DFT results

Co2AlSi2 (P-3m1); r²SCAN; dimensionless electron–phonon coupling (EPC) strength λ: 0.16; partial λ of the lowest three phonon branches relative to λ_tot: 23 %; superconducting transition temperature: 0.00 K; anisotropic superconducting transition temperature: 0.00 K; electronic specific heat coefficient γ including electron-phonon enhancement: 3.9 mJ/(K² mol of formula units); total density of states at E_F (spin up + spin down): 0.28 per eV per atom
monoclinic HgZn2Se3 (#9); r2SCAN + spin-orbit coupling (remark: The undoped crystal's own electrons and holes change the coefficient by 10 μV/K or more up to 10¹⁸ per cm³ at 900 K, and the second set's often at heavier doping and lower temperature too. Those values hang on the gap, and on giving electrons and holes the same relaxation time. r2SCAN usually makes a gap too narrow. HSE06 gives these bands a gap of 1.32 eV); undoped electrical conductivity over relaxation time along the best-conducting direction at 600 K: 0.0016 ×10¹⁸ per Ω m s; undoped electrical conductivity over relaxation time along the best-conducting direction at 900 K: 0.040 ×10¹⁸ per Ω m s; σ_2/τ (undoped, 600 K): 0.0015 ×10¹⁸ per Ω m s; σ_2/τ (undoped, 900 K): 0.037 ×10¹⁸ per Ω m s; smallest principal value of intrinsic σ/τ at 600 K: 0.0015 ×10¹⁸ per Ω m s; smallest principal value of intrinsic σ/τ at 900 K: 0.037 ×10¹⁸ per Ω m s